ωB97M-V/SMD//B3LYP-D4 run on Si–N bond cleavage by HF together with H3O⁺ in the silicon nitride cluster model Si(NHSiH3)(NH2)2-NH2 in aqueous solution, associative alternative to the most favorable pathway found, 1 M etchant as a preformed complex, 3 added explicit waters (remark: this method missed its lab check; ωB97M-V's Si-N barriers are far below those from measured etch rates) finished: ΔG‡(25 °C, largest rise from reactants or any earlier minimum) = 31.0 kJ mol⁻¹
ωB97M-V/SMD//B3LYP-D4 run on Zr-N cleavage by aqueous HF2⁻ etchant on surface-oxidized Zr nitride (surface cluster model Zr(OH)3-NHZr(OH)3), 3 added explicit waters, c(etchant) = 1 mol/L, via initial addition of the new group to the metal (remark: this method missed its lab check; rough, as its top isn't a saddle; the metal has fewer neighbors than in many solids, so may react far more easily than its film; the metal may hold too few waters; ωB97M-V's barriers on metals are below measured ones; forms with a further bridge, which can be much lower, were left out) finished: ΔG‡(25 °C, largest rise from reactants or any earlier minimum) = 65.9 kJ mol⁻¹, per-bond log10 TST rate (rate in s⁻¹) for 1 M etchant at T = 25 °C = 1.2
r2SCAN-D4/SMD//B3LYP-D4 run on wet-etch reaction in which aqueous HF2⁻ breaks the Si-Si bond of silicon modeled as a SiH2(OH)-SiH2OH cluster, 3 additional explicit water molecules, 1 M etchant, associative mechanism (remark: this method missed its lab check) finished: ΔG‡(25 °C, largest rise from reactants or any earlier minimum) = 62.7 kJ mol⁻¹, per-bond log10 TST rate (rate in s⁻¹) for 1 M etchant at T = 25 °C = 1.8
LC-ωPBE-D3(BJ)/SMD//B3LYP-D4 run on aq. HO2⁻ oxidation of SiH2(OH)-SiF3 (Si-Si bond, Si cluster model), 3 addl. explicit H2O, 1 M etchant, alt. path (not lowest found), stepwise oxidation (remark: this method missed its lab check) finished: ΔG‡(25 °C, largest rise from reactants or any earlier minimum) = 55.2 kJ mol⁻¹
ωB97M-V/SMD//B3LYP-D4 run on the aqueous cleavage of the Si-N bond of Si(NHSiH3)F2-NHSiH3 (a cluster model of silicon nitride) by F⁻, 3 further explicit waters, etchant at 1 mol/L, associative path (remark: this method missed its lab check; ωB97M-V's Si-N barriers are far below those from measured etch rates) finished: Δ‡G at 25 °C (greatest increase from the reactants or any preceding local minimum, counting those off the path) = 63.3 kJ mol⁻¹, per-bond log10 TST rate (rate in s⁻¹) for 1 M etchant at T = 25 °C = 1.7, log_10 of the second-order transition-state theory rate constant per bond in M⁻¹ s⁻¹ (25 °C, dilute limit) = 3.9
ωB97M-V/SMD//B3LYP-D4 run on cleavage of the Ge–Te bond by HF in water for the GeH2(OH)-TeGeH3 cluster model of GeTe, 3 additional explicit water molecules, 1 M etchant, associative pathway, not the lowest path found (remark: this method missed its lab check) finished: ΔG‡(25 °C, largest rise from reactants or any earlier minimum) = 67.8 kJ mol⁻¹
ωB97M-V/SMD//B3LYP-D4 run on aqueous hydrolysis of the Si–O bond in the Al silicate model cluster Si(OH)3-OAl(OH)2(H2O) with the assistance of H3PO4, 3 additional explicit water molecules, 1 M etchant, associative pathway, not the lowest path found (remark: this method missed its lab check; the metal has fewer neighbors than in many solids, so may react far more easily than its film; the metal may hold too few waters; forms with a further bridge, which can be much lower, were left out) finished: ΔG‡(25 °C, largest rise from reactants or any earlier minimum) = 77.8 kJ mol⁻¹
r2SCAN-D4/SMD//B3LYP-D4 run on Si-N hydrolysis step in acidic wet etching of SiCN (modeled by the Si(CH2SiH3)(OH)2-NHSiH3 cluster) with aqueous H3O⁺, 3 additional explicit water molecules, 1 M etchant, associative mechanism (remark: this method missed its lab check; ωB97M-V's Si-N barriers are far below those from measured etch rates) finished: ΔG‡(25 °C, largest rise from reactants or any earlier minimum) = 41.4 kJ mol⁻¹, per-bond log10 TST rate (rate in s⁻¹) for 1 M etchant at T = 25 °C = 5.5
PBE0-D3(BJ)/SMD//B3LYP-D4 run on aqueous cleavage of the Ge-S bond of Ge(OH)3-SGeH3 (a cluster model of sulfur-passivated germanium) by F⁻, 3 additional explicit water molecules, 1 M etchant, associative mechanism (remark: this method missed its lab check) finished: ΔG‡(25 °C, largest rise from reactants or any earlier minimum) = 44.5 kJ mol⁻¹, per-bond log10 TST rate (rate in s⁻¹) for 1 M etchant at T = 25 °C = 5.0
DLPNO-CCSD(T)/CBS//B3LYP-D4 plus ωB97M-V/SMD solvation run on attack of HF(aq) that breaks the Si–N bond of Si(NH2)2F-NHSiH3 (a cluster representing silicon nitride), 2 additional explicit water molecules, 1 M etchant, associative pathway, not the lowest path found (remark: this method missed its lab check; the vibrations don't confirm a saddle; ωB97M-V's Si-N barriers are far below those from measured etch rates) finished: ΔG‡(25 °C, largest rise from reactants or any earlier minimum) = 58.0 kJ mol⁻¹
PBE0-D3(BJ)/SMD//B3LYP-D4 run on the aqueous cleavage of the Si-H bond of Si(SiH3)F2-H (a cluster model of silicon) by F⁻, 3 further explicit waters, etchant at 1 mol/L, an alternative to the lowest path found, associative path (remark: this method missed its lab check) finished: ΔG‡(25 °C, largest rise from reactants or any earlier minimum) = 95.8 kJ mol⁻¹
ωB97M-V/C-PCM//B3LYP-D4 run on cleavage by aqueous H3PO4 of the Nb–N bond in a NbO(OH)2-NHNbO(OH)2 cluster modeling the oxidized surface of niobium nitride, 3 added explicit waters, c(etchant) = 1 mol/L, via initial addition of the new group to the metal (remark: this method missed its lab check; another path, with a much lower barrier, may be taken instead; the metal has fewer neighbors than in many solids, so may react far more easily than its film; the metal may hold too few waters; ωB97M-V's barriers on metals are below measured ones; forms with a further bridge, which can be much lower, were left out) finished: ΔG‡(25 °C, largest rise from reactants or any earlier minimum) = 26.4 kJ mol⁻¹, per-bond log10 TST rate (rate in s⁻¹) for 1 M etchant at T = 25 °C = 8.2
LC-ωPBE-D3(BJ)/SMD//B3LYP-D4 run on Si-N bond breaking in silicon oxynitride (modeled by the cluster Si(NHSiH3)(OSiH3)(OH)-NHSiH3) by H2O with assistance from H3PO4 in aqueous solution, 3 additional explicit water molecules, 1 M etchant, associative mechanism (remark: this method missed its lab check; ωB97M-V's Si-N barriers are far below those from measured etch rates) finished: ΔG‡(25 °C, largest rise from reactants or any earlier minimum) = 52.2 kJ mol⁻¹, per-bond log10 TST rate (rate in s⁻¹) for 1 M etchant at T = 25 °C = 3.6
PBE0-D3(BJ)/SMD//B3LYP-D4 run on aqueous cleavage of the Si-O bond of C6H18O3Si3 (SMILES C[Si]1(C)O[Si](C)(C)[O:2][Si:1](C)(C)O1, between its mapped atoms) by acid hydrolysis with H3O⁺, 3 additional explicit water molecules, 1 M etchant, associative pathway, not the lowest path found (remark: this method missed its lab check; probably too high, as the hydronium must stay beside the bond) finished: ΔG‡(25 °C, largest rise from reactants or any earlier minimum) = 96.4 kJ mol⁻¹
ωB97M-V/SMD//B3LYP-D4 run on cleavage of the Si–O bond by HF in water for the Si(OH)2F-OSi(OH)3 cluster model of SiO2, 3 additional explicit water molecules, 1 M etchant, associative mechanism (remark: this method missed its lab check) finished: ΔG‡(25 °C, largest rise from reactants or any earlier minimum) = 37.1 kJ mol⁻¹, per-bond log10 TST rate (rate in s⁻¹) for 1 M etchant at T = 25 °C = 6.3, log_10 of the second-order transition-state theory rate constant per bond in M⁻¹ s⁻¹ (25 °C, dilute limit) = 6.3
PBE0-D3(BJ)/SMD//B3LYP-D4 run on Si(CH3)(OH)2-OSi(OH)3 + H2O reaction (aqueous, H3PO4-assisted, Si-O cleavage, low-k OSG cluster model), explicit solvation by 3 extra waters, 1 molar etchant, direct channel, not via an adduct (remark: this method missed its lab check) finished: ΔG‡(25 °C, largest rise from reactants or any earlier minimum) = 80.5 kJ mol⁻¹, per-bond log10 TST rate (rate in s⁻¹) for 1 M etchant at T = 25 °C = -1.3
r2SCAN-D4/SMD//B3LYP-D4 run on the aqueous cleavage of the Si-Si bond of Si(GeH3)2(OH)-SiH3 (a cluster model of SiGe) by F⁻, 3 further explicit waters, etchant at 1 mol/L, an alternative to the lowest path found, associative path (remark: this method missed its lab check) finished: ΔG‡(25 °C, largest rise from reactants or any earlier minimum) = 75.2 kJ mol⁻¹
PBE0-D3(BJ)/SMD//B3LYP-D4 run on breaking of the Si-N bond by F⁻(aq) in silicon nitride modeled as the cluster Si(NH2)2F-NHSiH3, 6 additional explicit water molecules, 1 M etchant, associative pathway, not the lowest path found (remark: this method missed its lab check; ωB97M-V's Si-N barriers are far below those from measured etch rates) finished: ΔG‡(25 °C, largest rise from reactants or any earlier minimum) = 64.0 kJ mol⁻¹
LC-ωPBE-D3(BJ)/SMD//B3LYP-D4 run on Si–C bond-breaking reaction of Si(CH2SiH3)2F-CH2SiH3 (a cluster modeling SiC or SiCO) with HF2⁻ in water, 3 additional explicit water molecules, 1 M etchant, associative pathway, not the lowest path found (remark: this method missed its lab check) finished: ΔG‡(25 °C, largest rise from reactants or any earlier minimum) = 165.6 kJ mol⁻¹
ωB97M-V/C-PCM//B3LYP-D4 run on oxidation of the In–As bond in the InAs cluster model In(OH)2(H2O)-AsH2 by HO2⁻ in water, 3 extra explicit H2O, [etchant] = 1 M, multistep oxidation pathway (remark: this method missed its lab check; probably too high, as this functional overestimates saddles with a long O-O bond; the metal has fewer neighbors than in many solids, so may react far more easily than its film; the metal may hold too few waters; ωB97M-V's barriers on metals are below measured ones) finished: ΔG‡(25 °C, largest rise from reactants or any earlier minimum) = 119.6 kJ mol⁻¹, per-bond log10 TST rate (rate in s⁻¹) for 1 M etchant at T = 25 °C = -8.2
PBE0-D3(BJ)/SMD//B3LYP-D4 run on aqueous cleavage of the Si-N bond of Si(NH2)2F-NHSiH3 (a cluster model of silicon nitride) by water (helped by NH4⁺), 3 additional explicit water molecules, 1 M etchant, associative mechanism (remark: this method missed its lab check; ωB97M-V's Si-N barriers are far below those from measured etch rates) finished: ΔG‡(25 °C, largest rise from reactants or any earlier minimum) = 41.6 kJ mol⁻¹, per-bond log10 TST rate (rate in s⁻¹) for 1 M etchant at T = 25 °C = 5.5
LC-ωPBE-D3(BJ)/SMD//B3LYP-D4 run on aqueous cleavage of the Sn-O bond of Sn(OH)3-OGa(OH)2(H2O) (a cluster model of an oxide of In, Ga, Zn or Sn, such as IGZO or ITO) by H2O2 (keeping its O-O bond), 3 added explicit waters, c(etchant) = 1 mol/L, via initial addition of the new group to the metal (remark: this method missed its lab check; the metal has fewer neighbors than in many solids, so may react far more easily than its film; the metal may hold too few waters; ωB97M-V's barriers on metals are below measured ones; forms with a further bridge, which can be much lower, were left out) finished: ΔG‡(25 °C, largest rise from reactants or any earlier minimum) = 50.9 kJ mol⁻¹, per-bond log10 TST rate (rate in s⁻¹) for 1 M etchant at T = 25 °C = 3.9
LC-ωPBE-D3(BJ)/SMD//B3LYP-D4 run on aqueous-phase reaction of H2F3⁻ with Ge(GeH3)(OH)2-GeH3 (Ge cluster model) that breaks the Ge-Ge bond, 3 additional explicit water molecules, 1 M etchant, associative mechanism (remark: this method missed its lab check; ωB97M-V's barriers for Ge and SiGe are far above those from measured etch rates) finished: ΔG‡(25 °C, largest rise from reactants or any earlier minimum) = 138.8 kJ mol⁻¹, per-bond log10 TST rate (rate in s⁻¹) for 1 M etchant at T = 25 °C = -11.5
PBE0-D3(BJ)/SMD//B3LYP-D4 run on wet-etch reaction in which aqueous OH⁻ breaks the Si-Si bond of silicon modeled as a SiF3-SiH3 cluster, 3 additional explicit water molecules, 1 M etchant, associative mechanism (remark: this method missed its lab check) finished: ΔG‡(25 °C, largest rise from reactants or any earlier minimum) = 71.6 kJ mol⁻¹, per-bond log10 TST rate (rate in s⁻¹) for 1 M etchant at T = 25 °C = 0.2